Calculated properties

Formula; Space group; Case; Functional; Remark; Harmonic mean of the directional hole effective masses [m₀]
tetragonal Li10SiP2Se12; P42mc; [100] axis strained uniaxially by -1%; r2SCAN meta-GGA; doubtful; 2.781
cubic SrHfSn2O6; F-43m; -; HSE06 hybrid DFT; doubtful; 0.956
delafossite ScCuO2; R-3m; +3% (0001) biaxial strain; AM05; doubtful; 0.993
alpha-tungsten(VI) chloride; -; -; vdW-DF-C09; -; 0.993